Computed values

Q: What does DFT-PBEsol give for the (11$\bar{2}$0) face of LaIrAl$_2$ in R3m (slab thickness = 10.9 Å)?
A: The specific surface energy is 1.35 J/m^2.

Q: What does DFT-r2SCAN give for a neutral Al vacancy (V$_{Al}$) in Ti$_2$IrRhNi$_2$Al$_2$ in P$\bar{4}$m2 (32 atoms/cell)?
A: The density of states N(E) averaged over approximately E$_F$ ± 0.4 eV is 0.720 states/eV per atom.

Task: estimate the DFT-PBEsol result for the (110) surface of TiVZn4 in P4/mmm (9.6 Å film) (remark: doubtful).
Answer: density of states N(E) averaged over approximately E$_F$ ± 0.2 eV 0.610 states/eV per atom, spin polarization around the Fermi energy -4.38 % and highest spin magnetic moment among all atomic sites 1.310 Bohr magnetons

Task: estimate the HISS+SOC result for the (001) surface of Sr8N4O in F-43m (16.2 Å film) (remark: doubtful: it includes the strain energy of another functional's geometry).
Answer: specific surface energy 0.50 J/m^2

Task: estimate the DFT-PBEsol result for NaZnCdInS4 in Cm.
Answer: bulk modulus 46 GPa

Task: estimate the DFT-HSE06 result for a (0001) film of Au8AgZn6 (about 11 Å thick (on the ordered crystal's own axes), with Pd for the outermost Au) (remark: doubtful: the k-mesh, or the interpolation on it, may be too coarse).
Answer: electron work function 4.62 eV

Q: What does HSE12 give for Cd$_3$Zn$_3$S$_4$Se$_2$ in C2?
A: The conduction-band effective mass is 0.17 m₀.

Q: What does DFT-PBEsol give for the (001) face of Ti$_3$CN$_2$ in P4/nmm (slab thickness = 12.7 Å)?
A: The density of states N(E) averaged over approximately E$_F$ ± 0.2 eV is 0.337 states/eV per atom.

Task: estimate the r2SCAN+D3(BJ) result for a neutral O vacancy in Cd2OTe in I-42d (32-atom cell).
Answer: density of states N(E) averaged over approximately E$_F$ ± 0.4 eV 0.040 states/eV per atom

Task: estimate the r2SCAN+D3(BJ) result for the (110) face of Ti$_4$Nb$_3$ in I4/mmm (slab thickness = 6.9 Å).
Answer: specific surface energy 2.47 J/m^2

Task: estimate the r2SCAN0 result for SrAs$_2$F$_8$ in C2/m.
Answer: calculated bandgap energy 7.72 eV

Q: What does PET-MAD-S 1.6 (machine-learned potential) give for InAgAs$_2$ in P$\bar{1}$ (remark: doubtful: it relaxed to a cell whose proportions differ from the given one's by over 8%)?
A: The atomic volume is 23.0 Å3/atom.

Task: estimate the DFT-r2SCAN result for lutetium tantalate (LuTaO$_4$) in P2$_1$/c.
Answer: lattice parameter a 7.481 Å, unit cell dimension b 5.239 Å and unit-cell edge length c 7.486 Å

Task: estimate the DFT-r2SCAN result for Re substituting for Mo in MoCoGa in F-43m (1 in 8) (remark: doubtful).
Answer: energy of substitution 0.83 eV

Task: estimate the SevenNet-l3i5 (machine-learned potential) result for a neutral Sr vacancy (5-fold site) in SrRuO3 in C2221 (40-atom cell, from the pure elements).
Answer: ΔE$_f$ 5.13 eV

Q: What does r2SCAN+SOC give for a neutral H interstitial in La3Ru2 in R-3c (30-atom cell, La-rich) (remark: doubtful: it includes the strain energy of another functional's geometry)?
A: The ΔE$_f$ is -0.64 eV.

Task: estimate the DFT-PBEsol result for Fe substituting for Rh in ScRh2Ni in P4/mmm (1 in 16).
Answer: energy of substitution 0.81 eV

Task: estimate the HSEsol result for the (0001) surface of TaCo3 in P63/mmc (8.2 Å film) (remark: doubtful: it includes the strain energy of another functional's geometry).
Answer: specific surface energy 1.30 J/m^2

Task: estimate the DFT-HSE06 result for the (110) face of WCu$_4$Al$_3$ in P4/mmm (slab thickness = 7.8 Å).
Answer: density of states N(E) averaged over approximately E$_F$ ± 0.2 eV 0.201 states/eV per atom

Q: What does MACE-MPA-0 (machine-learned potential) give for a neutral Au-on-S antisite (3-fold site) in V2AuS4 in Imm2 (35-atom cell, from the pure elements)?
A: The ΔE$_f$ is 2.18 eV.

Q: What does MACE-MPA-0+D3(BJ) (machine-learned potential) give for a 2D sheet of YFBr$_2$ in Immm (2-layer stack)?
A: The cleaving energy is 0.21 J/m^2.

Task: estimate the r2SCAN+SOC result for a neutral Cu vacancy (V$_{Cu}$) (site 3 of 4) in HfZrCu$_6$ in Pmm2 (supercell size: 32 atoms, reference: pure elements) (remark: doubtful: it includes the strain energy of another functional's geometry).
Answer: ΔE$_f$ 0.91 eV

Q: What does MACE-MPA-0 (machine-learned potential) give for Ni$_2$Cu$_3$Al$_3$ in P$\bar{6}$2m?
A: The bulk modulus is 126 GPa.

Q: What does DFT-r2SCAN give for Ag replacing Ir (Ag$_{Ir}$) in La$_2$Ir$_2$Ni in C2/m (sublattice concentration 1/12)?
A: The energy of substitution is 1.20 eV.